First-principles data

Compound, Space group, Case, Theory, Remark, Result
an α-In2Se3-type monolayer of In2Se2Te (Se-In-Te-In-Se from the bottom), -, "lowest form kept from a search in a 2×1 cell, on the polar form's lattice, space group P21", r2SCAN+rVV10, "not checked against measurements; only roughly relaxed, and may have returned to the polar or another known form", energy relative to the polar form -52.00 meV per 5-atom cell; magnitude of the electrostatic potential step across it 0.02 V; thickness between its outer atomic planes 6.76 Å
"(Mg, Si) co-doped layered hexagonal AlN with 8.33% Mg and 8.33% Si on the cation sites, layers held flat", -, "-2% biaxial strain relative to the wurtzite phase's (0001) plane, one Al40Mg4Si4N48 SQS cell", DFT-r2SCAN, not checked against measurements, lattice constant a 3.050 Å; lattice constant c 4.589 Å
amorphous Ga-Zn oxide (Ga:Zn = 2:1), -, "O atom (bonded to 3 Ga at 1.84 to 1.89 Å) (the lower in coupling of 2 such), defect-free, quenched sample 3", LAK on r2SCAN geometries, such values missed their lab check; a learned potential made the glass, quadrupole coupling C_Q of ¹⁷O 5.11 MHz
CoSi2, No. 225, "added Cl atom, on a Co site, having kicked out the Co atom", LAK + defect scattering theory, "not checked against measurements; less reliable, as a host atom has left its site; probably only metastable against splitting into two defects", residual resistivity in the dilute limit 22.7 μΩ cm per at.%
clean (100) facet of TiN, -, "ordered monolayer of the sulfonic acid C4H10O3S (R-SO3H → RSO3* + ½ H2, R = butyl)", optB88-vdW on rev-vdW-DF2 geometries, "not checked against measurements; a small difference, which magnifies errors", "reaction energy per added molecule (on going from 3.20 to 3.74 per nm², negative if favourable) -2.5 eV; reaction energy per added molecule (on going from 3.74 to 4.48 per nm², negative if favourable) -3.3 eV"
reaction 3 Ni(tmeda)Cl2(g) + 7 AlI3(g) → Ni3Al(s) + 6 AlClI2(g) + 3 tmeda(g) + 9/2 I2(g), -, tmeda: tetramethylethylenediamine, ωB97M-V with measured sublimation enthalpies and rev-vdW-DF2's formation energy of the solid, this method missed its lab check, reaction enthalpy at 298 K 4.68 eV
bare (-111) surface of monoclinic ZrO2, -, "reaction ZnEt2 → ZnEt* + Et* (dissociative adsorption), cell area 1.33 nm²", r2SCAN+rVV10, the saddle may be that of another motion, Zn-O distance at the transition state (a bond that the reaction forms) 1.84 Å; C-Zr distance at the transition state (a bond that the reaction forms) 2.34 Å; Zn-C distance at the transition state (a bond that the reaction breaks) 3.34 Å
clean β-Ga2O3(010), -, "ordered monolayer of C6H6O (R-OH → RO* + H*, R = phenyl, H* on a surface anion), 2.91 × 10¹⁴ molecules/cm², 2 per cell", rev-vdW-DF2, this kind of calculation missed its lab check; such tilts were far too large, mean tilt of the tails from the surface normal 53 degrees
ordered Hf0.5Zr0.5O2, No. 7, "defect pair of a Mg-for-Hf substitution and a Si-for-Hf substitution, polar orthorhombic phase, Hf and Zr in alternate (001) planes, charge -1, spin 1/2, about C1 symmetry, nucleus: O with 1 Si at 1.60 Å and 1 Zr at 2.20 Å, 2.72 Å from the atom with the most spin", DD-PBE0 on HSE06 geometries, this charge is never the stable one, isotropic ¹⁷O hyperfine coupling a -8.83 MHz; axial ¹⁷O hyperfine coupling b (A∥ = a + 2b) -7.39 MHz; quadrupole coupling eQVzz/h of ¹⁷O -4.26 MHz; net spin on the atom (in its Voronoi cell) 0.040 electrons
amorphous 2:1:2 indium-gallium-zinc oxide, -, "O atom (bonded to 2 In and 1 Ga; 2.63 Å from the defect) at interstitial H (charge +1; as a hydroxyl; nearest metals Zn at 2.5 Å, Zn at 2.6 Å, In at 2.8 Å, In at 2.8 Å and In at 3.2 Å)", HSE06 on r2SCAN geometries, such values missed their lab check; a learned potential made the glass; includes a lasting rearrangement of the glass, quadrupole coupling C_Q of ¹⁷O 6.15 MHz
Ru_Al substitution at the CSL Σ3 (112)[1-10] symmetric tilt boundary in Al3Sc with the L1_2 structure, -, one impurity atom per 1.64 nm², DFT-r2SCAN, not checked against measurements; the host has moments that may be an artifact; the cut leaves faces that lie above the crystal's plain ones, Rice-Wang change in the work of separation per solute atom (negative if embrittling) (solute at its most stable site on either fracture surface) -0.23 eV; change in the work of separation per area (solute at its most stable site on either fracture surface) -0.02 J/m²; free-surface segregation energy from a substitutional site in bulk Al3Sc (negative if bound) (solute at its most stable site on either fracture surface) -0.44 eV
"fluorinated monoclinic HfO2(-111), with 18.3 F per nm²", -, "surface Hf atom (bonded to 7 O and F; 5.5 Å below the adsorbate-free surface's top heavy atom) beside intact adsorbed AlEt3, coverage 0.76 per nm²", r2SCAN+rVV10, "the surface is metastable, as it has a lower form; partly dissociated, with a bond stretched by over 18%; a bond of the surface opens", shortest bond length Hf-O 2.05 Å; longest bond length Hf-O 2.21 Å; bond length Hf-F 2.55 Å
O interstitial near the Si(001) interface with HfO2, -, "0.6 Å into the Si from interface 2, the lower (001) face of Si against HfO2, bonded to 2 Si at charge 0, bonded to 1 Hf + 1 Si at charge -2", TASK, one site in one model; a metastable level in HSE06; includes a wider rearrangement of the stack; its rebonding leaves an atom further out short of a bond; the defect moves or rebonds away from this site; its depth differs with its charge; the same calculation in HSE06 missed its lab check, transition level above valence band of Si (-1/-2) 0.76 eV
La2O3, No. 164, "A-type, tensile strain applied along [2-1-10], all other stresses kept at zero", DFT-r2SCAN, past the first instability in r2SCAN, "lowest phonon frequency (over a small supercell's wavevectors without the translations, negative if imaginary, at 7.5% tensile strain) -0.94 THz; lowest phonon frequency (over a small supercell's wavevectors without the translations, negative if imaginary, at 10% tensile strain) -1.71 THz; lowest phonon frequency (over a small supercell's wavevectors without the translations, negative if imaginary, at 15% tensile strain) -2.84 THz; lowest phonon frequency (over a small supercell's wavevectors without the translations, negative if imaginary, at 25% tensile strain) -4.50 THz"
substitutional Cl on the Se site in freestanding InSe monolayer, -, -, r2SCAN+rVV10 + SOC, such values missed their lab check, transition level above valence band (+1/-1) 1.66 eV; transition level below conduction band (+1/-1) 0.39 eV; transition level relative to the vacuum level (+1/-1) -4.58 eV
amorphous Ga-Zn-O with Ga:Zn = 1:2, -, "Ga atom (with a share of the trapped electrons; neighbours O at 1.89, 1.91 and 1.99 Å; nearest metal Zn at 2.37 Å; 4.7 Å from the defect) at interstitial H (charge -1; as a hydroxyl; nearest metals Zn at 2.4 Å, Zn at 2.5 Å, Zn at 2.6 Å, Zn at 2.6 Å and Ga at 3.2 Å)", r2SCAN ΔSCF, "not checked against measurements; a learned potential made the glass; metals trap two of the electrons, and in HSE06 such forms are almost never as stable as charge +1; includes a lasting rearrangement of the glass; without the cell's charged background, about 0.2 eV higher per unit of positive charge", core-level Ga 2p binding-energy shift (relative to its element's mean in the defect-free film) -0.81 eV